{"formula": "Mg2Zn4Ga5", "sg": "Immm", "xc": "r2SCAN", "mean atoms-in-molecules (AIM) charge on Mg [e]": 1.55, "mean atoms-in-molecules (AIM) charge on Zn [e]": -0.43, "mean atoms-in-molecules (AIM) charge on Ga [e]": -0.27}